[RPBE on rescaled rev-vdW-DF2 geometries] S_ad on the (100) face of W, most favorable site, 1.2 S atoms nm⁻² (remark: the same calculation in rev-vdW-DF2 missed its lab check on pure metals): S adsorption energy E_ads referenced to gas-phase H2S minus H2 (negative values are exothermic) = -2.63 eV
[PBEsol] Rh (Fm-3m), randomly placed S atoms on Rh sites, 2.9 per 100 lattice sites (remark: not fully relaxed): volumetric mass density = 12.4 g/cm³, volume dilatation referred to a perfect lattice of as many sites (uncertain by no less than 0.5 percentage points) = 0.4 %
[PBE0-D3(BJ)//ωB97X-D3(BJ)] gas-phase abstraction Ru(acac)3 + H → Ru(CH3C(O)CHC(CH2)O)(acac)2 + H2, acac: acetylacetonate (remark: the same calculation in ωB97M-V missed its lab check on activation energies): ΔH‡ (298 K, triplet path, vs. separated reactants) = 12.3 kJ/mol
[HSE06 on r2SCAN geometries] amorphous In-Ga-Zn-O (In:Ga:Zn = 3:1:1), O atom (bonded to 2 In and 2 Ga; to 2 In and 1 Ga without the defect; 3.44 Å from the defect) at an O vacancy with one H 3.9 Å away (charge -1; as H on metal; the missing O was bonded to 2 In and 1 Zn; the metals nearest to the vacant site are Ga at 1.1 Å, Zn at 1.8 Å, Zn at 2.0 Å, In at 3.3 Å and Zn at 3.4 Å) (remark: such values missed their lab check; a learned potential made the glass; it may ionize in a larger cell; metals trap two of the electrons, and in HSE06 such forms are almost never as stable as charge +1): ¹⁷O quadrupole coupling constant (C_Q) = 2.57 MHz
[r2SCAN+rVV10 on rescaled r2SCAN geometries] tantalum disilicide (TaSi2) (P6_222), B_i, ground-state configuration, B adjacent to 4 Si and 4 Ta, for B2H6 reacting to give dissolved B and free H2 (remark: not checked against measurements): heat of solution without zero-point correction = 1.63 eV, energy of dissolution (r2SCAN ZPVE included) = 1.30 eV
[RPBE] Cl substituting for Si at the coincidence interface of tetragonal MoSi2(110) with TiN(001), one solute atom per 1.06 nm², matched at 6:12 surface cells, rotated by 1.7°, TiN strained by 2.7% and -3.8% (remark: the same calculation in r2SCAN missed its lab check; an idealized interface, with no sites tried inside the TiN): Rice-Wang strengthening energy per solute atom (positive = strengthening, negative = embrittling), solute remaining on the MoSi2 surface = -2.41 eV
[LDA] (110)-oriented SrTiO3/SrHfO3 perovskite superlattice, layer thicknesses of 1 and 3 cation planes, no external stress, P21 phase, pseudocubic a ≤ b (remark: the same calculation in r2SCAN+rVV10 missed its lab check; the cell is polar, so this may be a frozen ferroelectric's response; omits the quantum motion that keeps real SrTiO3 non-polar): frequency of the soft mode polarized along a = 195 cm^-1, soft-mode frequency ωs in the b direction = 182 cm^-1, c-axis soft-mode frequency = 166 cm^-1, relative contribution of the soft mode to the lattice dielectric constant along a = 0.24, soft-mode share of the b-axis lattice permittivity = 0.13, ratio of the soft-mode dielectric strength to the ionic permittivity along c = 0.27
[G0W0@ωB97X-D3(BJ)//ωB97X-D3(BJ)] gaseous [GaBr3]2, name: gallium tribromide dimer (remark: not checked against measurements): IE of occupied level 8, numbered from the top with degenerate levels merged = 13.5 eV, IE of occupied level 9, numbered from the top with degenerate levels merged = 16.1 eV, IE of occupied level 10, numbered from the top with degenerate levels merged = 24.2 eV, IE of occupied level 11, numbered from the top with degenerate levels merged = 24.2 eV, IE of occupied level 12, numbered from the top with degenerate levels merged = 25.0 eV, IE of occupied level 13, numbered from the top with degenerate levels merged = 25.8 eV
[r2SCAN] indium(III) phosphide (InP), Be_In–Sn_In center, q = 0 (remark: such values missed their lab check, which had only other elements; one k-point can split like atoms by about 0.3 eV): ΔEB(P 2p) w.r.t. perfect bulk (initial-state approx., 1 atom, 1.3 Å from defect center) = 0.26 eV, initial-state P 2p BE shift vs. the perfect crystal (avg. of 2 atoms, 3.0 Å from defect center) = -0.19 eV, initial-state P 2p BE shift vs. the perfect crystal (avg. of 2 atoms, 3.3 Å from defect center) = 0.34 eV, initial-state In 3d BE shift vs. the perfect crystal (avg. of 4 atoms, 3.5 Å from defect center) = 0.06 eV, ΔEB(P 2p) w.r.t. perfect bulk (initial-state approx., 1 atom, 4.1 Å from defect center) = -0.19 eV, ΔEB(P 2p) w.r.t. perfect bulk (initial-state approx., 1 atom, 4.4 Å from defect center) = 0.42 eV
[r2SCAN-D4//ωB97X-D3(BJ)] the gas-phase ligand exchange GeH(CH3)3 + Al(CH3)3 → Ge(CH3)4 + AlH(CH3)2 (remark: not checked against measurements): 298 K reaction enthalpy = 13.2 kJ/mol
[HISS] single Ge vacancy in the near-interface region of SiO2 on (001)-oriented Ge, 3.4 Å into the Ge from interface 1, at a site bonded to 4 Ge (remark: one site in one model; one charge is only metastable; not converged with the cell's size; the same calculation in HSE06 missed its lab check): -2/-3 CTL with respect to the VBM of Ge = 0.97 eV, -3/-4 CTL with respect to the VBM of Ge = 1.32 eV
[r2SCAN] 3C-silicon carbide (F-43m), Ag_Si, minimum-energy configuration at every charge state (remark: not checked against measurements): lowest diagonal component of the elastic dipole tensor in its principal axes, for charge state +1 and a Fermi level at the valence band edge (positive if it swells the crystal) = 6.6 eV, middle principal elastic dipole moment at charge +1, Fermi level at VBM (sign convention: positive expands the crystal) = 13.8 eV, largest principal value of the elastic dipole tensor in charge state +1 with the Fermi level at the VBM (positive for lattice expansion) = 13.8 eV
[r2SCAN] tantalum metal (Ta) (P4_2/mnm), silver impurity atoms dissolved (remark: this method missed its lab check; this route is in doubt): equilibrium activation enthalpy of interstitial diffusion, with its most stable site as the zero of energy = 4.74 eV
[ωB97M-V//ωB97X-D3(BJ)] the gas-phase protolysis WCl6 + HCOOH → W(HCOO)Cl5 + HCl (remark: this method missed its lab check on transition metals' reaction enthalpies): Gibbs free energy of reaction at 100 °C and 1 bar = 3.1 kJ/mol, Gibbs free energy of reaction at 200 °C and 1 bar = 2.7 kJ/mol, Gibbs free energy of reaction at 300 °C and 1 bar = 2.2 kJ/mol, Gibbs free energy of reaction at 400 °C and 1 bar = 1.7 kJ/mol
[LDA on r2SCAN+rVV10 geometries] short-circuited TiN(111)/Al0.67Sc0.33N(0001)/TiN(111) capacitor with a wurtzite film and Ti-terminated electrodes, 8 cation planes thick, ordered alloy with zigzag chains of the rarer cation, rock-salt TiN strained to fit the film, single domain, with Y in place of all the outermost cations at its top interface, polarized away from the top interface (remark: the same calculation in HSE06 missed its lab check; the electrode is strained by up to 5.6%; carriers spilled into the film in r2SCAN+rVV10, so barriers and fields reflect a pinned band edge, not the interface): EC − EF at the interface that the polarisation points away from = -0.73 eV, Schottky barrier for electrons ΦBn (P toward the contact) = 1.60 eV, hole SBH at the interface on the tail side of the polarization vector = 3.72 eV, hole barrier height for polarization directed toward the interface = 1.39 eV
[r2SCAN with semicore states] amorphous In-Ga-Zn-O (In:Ga:Zn = 1:3:2), O atom (bonded to 1 In and 2 Zn at 1.83 to 2.08 Å), defect-free, melt-quenched sample 8 (remark: such values missed their lab check; a learned potential made the glass): ¹⁷O quadrupole coupling constant (C_Q) = 5.21 MHz